First-principles data

Within GGA-PBEsol, ordered Cs0.5Li0.5Br in P4/nmm, No. 129 is found to have a heat of formation of -1.80 eV per atom.